Formula	Space group	Case	Theory	Result
Co	No. 227	(111) slab, 5.6 Å film	PBE	magnetic moment 1.76 μB per atom
MoWTaSi6	No. 42	-	PET-MAD-S 1.6 (machine-learned potential)	formation energy -0.37 eV per atom
Ge3Si	No. 156	neutral Si on the Ge site (Si_Ge) (site 6 of 6), 32-atom cell, Si-rich	MACE-MPA-0 (machine-learned potential)	formation energy 0.06 eV
Si7C2Ge5	R3m	Bi substituting for Ge (site 4 of 5), 1 in 15	PBE	density of states within about 0.4 eV of the Fermi level 0.140 states/eV per atom